crystal	space group	case	functional	remark	result
AlPSe3	R3	-	PET-OMAD-S+D3(BJ) (machine-learned potential)	-	lowest optical phonon frequency at Γ (imaginary shown as negative) 83.85 cm^-1
BaLaPd2Ga2	P-3m1	(11-20) slab, film thickness 9.0 Å	BEEF-vdW	doubtful	density of electronic states g(E) within roughly 0.2 eV on either side of the Fermi level 0.771 states/eV per atom
CoPt2Ni2Si4	P3m1	-	DFT-PBEsol	-	lowest optical phonon frequency at Γ (imaginary shown as negative) 37.44 cm^-1
MgSc2Zn	P4mm	(110) slab, film thickness 8.9 Å	hybrid DFT (HSE06)	-	electron work function 3.22 eV
CaMgZn2Al2	P-3m1	V_Zn^×, cell size N_atoms = 36	DFT-PBEsol	-	density of electronic states g(E) within roughly 0.4 eV on either side of the Fermi level 0.408 states/eV per atom
Mg3PdZn	-	(110) film, about 9 Å thick (on the ordered crystal's own axes), with Cd for the outermost Mg	DFT-PBEsol	-	density of electronic states g(E) within roughly 0.2 eV on either side of the Fermi level 0.443 states/eV per atom
RuNi4Ag3	P1	-	hybrid DFT (HSE06)	-	density of electronic states g(E) within roughly 0.4 eV on either side of the Fermi level 0.309 states/eV per atom; spin polarisation in the vicinity of the Fermi level -21.65 %; largest single-site spin moment (m_max) 1.889 μB
Sr2Pd2Ag	P4/mbm	(100) slab, film thickness 14.8 Å	WC	-	density of electronic states g(E) within roughly 0.2 eV on either side of the Fermi level 0.385 states/eV per atom
Ge5S2Se2Te	Cm	V_Se^× (site 2 of 2), 30-atom supercell, referenced to the pure elements	hybrid DFT (HSE06)	doubtful: it includes the strain energy of another functional's geometry	energy of formation 2.32 eV
CuAg3Hg2Sn2S4Se4	P1	-	DFT-PBEsol	-	mixing energy relative to Cu2HgSnS2Se2 and Ag2HgSnS2Se2 in the P1 structure 5.918 meV/atom
cubic boron monoarsenide	-	(110) slab, film thickness 22.0 Å	LAK	-	ionization potential (IP) 5.34 eV
CoAg2Al2	I4mm	In_Al (12-fold site), sublattice concentration 1/10	DFT-PBEsol	-	substitutional energy 0.47 eV
TiCrIr6	P-6m2	C_i^×, 24-atom supercell, referenced to the pure elements	PET-OMat-S (machine-learned potential)	-	energy of formation 1.96 eV
PdCu4	C2/m	(010) surface, 7.3 Å film	r²SCAN+rVV10	-	density of electronic states g(E) within roughly 0.2 eV on either side of the Fermi level 0.313 states/eV per atom
MoPAs	C2/m	-	HSE12	-	density of electronic states g(E) within roughly 0.2 eV on either side of the Fermi level 0.114 states/eV per atom
SrIrIn2	-	thin (001)-oriented layer, thickness: approx. 8 Å	DFT (LDA)	doubtful	density of electronic states g(E) within roughly 0.2 eV on either side of the Fermi level 0.559 states/eV per atom
Si2SeS	P1	-	r²SCAN+rVV10	-	mean S–neighbor distance (2 nearest neighbors) 2.155 angstrom
Ni6In2N	Fm-3m	(111) slab, film thickness 17.3 Å	DFT (LDA)	doubtful: it includes the strain energy of another functional's geometry	surface formation energy 1.73 J m-2
BiSb5Se6Te3	P1	Sb_Te^× (next to 2 Bi and 4 Sb), cell size N_atoms = 30	r²SCAN+D3(BJ)	-	average nearest-neighbor outward relaxation at the defect site -0.073 angstrom; maximum atomic displacement in the host lattice 0.256 angstrom
Cs3KAg2As2	Pm	-	optB86b-vdW	-	cell volume per atom 34.3 Å³/atom
CeRh2B2C	I4/mmm	(100) slab, film thickness 7.6 Å	BEEF-vdW	-	electron work function 4.33 eV
ScAl4N5	I-4m2	V_Sc^×, 50-atom supercell, referenced to the pure elements	MACE-MPA-0 (machine-learned potential)	-	energy of formation 7.42 eV
BeIn2GeN4	I-42m	-	DFT (r2SCAN)	-	electron band mass 0.15 m0
Sn4GeS4Se6	P3m1	Si_Sn (site 2 of 4), sublattice concentration 1/12	HSE06+D3(BJ)	doubtful: it includes the strain energy of another functional's geometry	substitutional energy 0.01 eV